{"formula": "tetragonal Ag1 Cu1 In4", "sg": "P4/mmm, no. 123", "xc": "vdW-DF2", "volume [Å³ per atom]": 27.6}
{"formula": "tetragonal Ag1 Mg1 Y2", "sg": "P4/mmm, no. 123", "xc": "OFR2", "volume [Å³ per atom]": 24.8}
{"formula": "MgVSi", "sg": "P4/nmm", "case": "at 4 GPa", "xc": "GGA-PBEsol", "volume [Å³ per atom]": 15.4}
{"formula": "LiAgIn2Se2S2", "sg": "C2", "xc": "r2SCAN meta-GGA", "volume [Å³ per atom]": 25.4}